Simulation summary

zirconium solute at the Σ3[11̄0](111) symmetrical tilt grain boundary in body-centered cubic molybdenum, 1 solute atom per 0.69 nm²
functional: PBEsol
remark: only its sign in r2SCAN was checked against measurements
Rice-Wang change in work of separation per solute atom, solute at its most stable site on either fracture surface (negative if embrittling): -0.58 eV